Simulation summary

compound  space group  case  method  remark  result  measured
AuScO2  P63/mmc  (0001) plane strained biaxially by +1.5%  revPBE  -  atomic volume 14.8 A^3/atom  -
AlTaO4  C2/m  -  GW (G0W0@PBE)  -  calculated band gap E_g 6.17 eV  -
BaGa2HfO6  I-42m  -  optB86b-vdW  -  hole effective mass (harmonic mean over directions) 1.041 mₑ  -
Zr2CIn MAX phase  -  -  SCAN  -  DOS within ~0.2 eV of E_F 0.264 states/eV per atom  -
CuNbO3  R-3c  -  DFT-PBEsol  -  calculated band gap E_g 0.34 eV  CuNbO3 (C2/m): band gap 2.0 eV (approximate value)
calcite-type CdCO3  -  -  HSE06@PBE  -  calculated E_g^dir 5.241 eV  -
TiTaRu2  P4/mmm  external pressure of 8 GPa  MACE-MPA-0 (machine-learned potential)  -  min. optical phonon freq. at Γ (imag. as negative) 112.8 cm⁻¹  -
Li2SeO4  Cmcm  -  DFT-PBEsol  -  enthalpy of formation -1.48 eV/atom  Li2SeO4 (R-3): formation enthalpy -1127.7 kJ/mol (single crystal, 298.15 K, solution calorimetry)
Sr2RuSnO6  Fm-3m  -  MACE-MPA-0 (machine-learned potential)  -  atomic volume 13.3 A^3/atom  -
NaLiFe2P2  P4mm  (001) plane strained biaxially by -0.5%  PET-MAD-S 1.6 (machine-learned potential)  -  atomic volume 15.0 A^3/atom  -
Sr2TiRuO6  P4/mmm  (100) plane strained biaxially by +2.4%  DFT-PBEsol  doubtful  atomic volume 12.2 A^3/atom  -
Cu2InGaO4  Pnnm  (100) plane strained biaxially by +1%  DFT-PBE  -  E_strained − E_unstrained 2.072 meV/atom; average of the two in-plane principal stresses (tension taken as positive) 2.757 GPa  -
MgCdZn2O4  Cm  -  SevenNet-0 (machine-learned potential)  without LO-TO splitting  top zone-centre optical mode 524 cm⁻¹  -
SnGeO4  Pmn21  (001) plane strained biaxially by -1.6%  PET-OMat-S (machine-learned potential)  -  E_strained − E_unstrained 5.483 meV/atom; average of the two in-plane principal stresses (tension taken as positive) -4.967 GPa  -
VSn2  Fddd  -  DFT-r2SCAN  -  DOS within ~0.4 eV of E_F 0.636 states/eV per atom  -
Pd2RuPtSi8  Pmm2  -  DFT-r2SCAN  -  atomic volume 15.6 A^3/atom  -